Calculated properties

HfTeS$_{4}$ [P2/m]; r2SCAN+rVV10; layer electron affinity 4.68 eV; layer thickness between outermost nuclei 2.95 Å; layer strain when freed 0.0 %; layer spacing in the crystal 5.87 Å; shortest contact between layers 3.63 Å
Zr5Sn3P [P63/mcm], (10-10) surface, ending in Sn over Zr; DFT (r2SCAN); tensile surface stress averaged over directions 2.8 N/m